Computed values

Crystal  Symmetry  Functional  Remark  Highest zone-center phonon frequency [cm-1]
spinel cadmium aluminate  Fd3̄m, #227  r2SCAN0  without LO-TO splitting  822